amorphous SiO2 surface with an OH density of 4.1 nm⁻², reaction [C2H3O2]* + Ru(chd)(CO)3 → [C2H3O2]Ru(chd)(CO)2* + CO (Ru(chd)(CO)3 = tricarbonyl(1,3-cyclohexadiene)ruthenium) at a full inhibitor layer of acetic acid (bound by AcOH + OH* → C2H3O2* + H2O; 3.4 per nm²), A = 1.45 nm² per cell / optB88-vdW//r2SCAN+rVV10 (remark: not checked against measurements; from a constrained structure, not a true saddle; one patch of a glass that a learned potential made; the slab has a lower form) / transition-state energy (relative to the separated reactants) 0.76 eV / activation barrier (from the adsorbed state) 1.70 eV
amorphous-phase HfAl2O5, reaction Al-O + NH3 → Al-NH2 + H-O of one molecule with one Al-O bond, one typical bond, r = 1.82 Å, θ(Al–O–Al) = 98°/132° to it, nearest neighbors of attacked Al: 5 O, of leaving O: 3 Al / PBE0-D3(BJ) on r2SCAN+rVV10 geometries (remark: barely checked against measurements; a learned potential made the glass; other bonds change too; probably about 0.2 eV too low, to judge by coupled cluster on molecules; the search is unsure in glasses with a metal; the attacked bond doesn't fully break) / transition-state energy (relative to the free gas and the empty glass) 2.77 eV
amorphous HfO2 with 6.7 OH per nm², reaction O-H* + HfCpCl3 → O-HfCl3* + CpH (HfCpCl3 = trichloro(cyclopentadienyl)hafnium) at a full inhibitor layer of bis(dimethylamino)dimethylsilane (bound by SiMe2(NMe2)2 + H* → SiC4H12N* + C2H7N; 1.7 per nm²), 1.19 nm² cell / r2SCAN+rVV10 (remark: not checked against measurements; one patch of a glass that a learned potential made) / transition-state energy (relative to the separated reactants) 0.68 eV / activation barrier (from the adsorbed state) 1.23 eV / shift of the transition-state energy by the inhibitor (inhibited less uninhibited surface, each at its best site) 1.92 eV / reaction energy (from the separated reactants to the adsorbed products) -0.82 eV / reaction energy (from the separated reactants to the separated products) -0.15 eV
bare (110) face of molybdenum, reaction [C5H7O2]* + Ru(EtCp)2 → EtCp* + [C5H7O2]Ru(EtCp)* (Ru(EtCp)2 = bis(ethylcyclopentadienyl)ruthenium) at a full inhibitor layer of acetylacetone (enol) (bound by Hacac → C5H7O2* + ½ H2; 3.3 per nm²), less one molecule per cell,, A = 1.54 nm² per cell / optB88-vdW//r2SCAN+rVV10 (remark: not checked against measurements; from a constrained structure, not a true saddle; the reference layer relaxed to a lower form) / transition-state energy (relative to the separated reactants) 4.10 eV / activation barrier (from the adsorbed state) 5.08 eV
OH- and NH-terminated β-Si3N4(0001) (6.0 OH/nm², 6.0 NH/nm²), reaction O-H* + HfCpCl3 → O-HfCl3* + CpH (HfCpCl3 = trichloro(cyclopentadienyl)hafnium), A = 1.50 nm² per cell / ωB97M-V//r2SCAN+rVV10 (remark: r2SCAN+rVV10 missed its lab check on barriers; the slab has a lower form) / transition-state energy (relative to the separated reactants) 0.64 eV
bare Ru(0001), reaction TiI4 → TiI3* + I*, 1.01 nm² cell / RPBE//r2SCAN+rVV10 (remark: r2SCAN+rVV10 missed its lab check on barriers; a lower path may exist) / transition-state energy (relative to the separated reactants) -2.88 eV
bare (110) face of tungsten, reaction MoCl5 → MoCl4* + Cl* at a full inhibitor layer of benzotriazole (bound by benzotriazole → C6H5N3*; 2.0 per nm²), less one molecule per cell,, A = 1.48 nm² per cell / r2SCAN+rVV10 (remark: not checked against measurements) / transition-state energy (relative to the separated reactants) -6.47 eV / activation barrier (from the adsorbed state) 0.30 eV / shift of the transition-state energy by the inhibitor (inhibited less uninhibited surface, each at its best site) 0.29 eV / reaction energy (from the separated reactants to the adsorbed products) -6.62 eV
H-free amorphous silicon oxycarbide with 9 at.% C (Si42C10O64 model), reaction Si-O + HCl → Si-Cl + H-O of one molecule with one Si-O bond, at a typical Si–O–Si linkage of 129°, breaking bond 1.66 Å, target Si bonded to 3 O and 1 C, leaving O to 2 Si / r2SCAN on r2SCAN+rVV10 geometries (remark: barely checked against measurements; the glass is a bond-switching model; probably about 0.2 eV too low, to judge by coupled cluster on molecules) / transition-state energy (relative to the free gas and the empty glass) 2.07 eV / activation barrier (from the molecule's lowest state beside the bond) 2.22 eV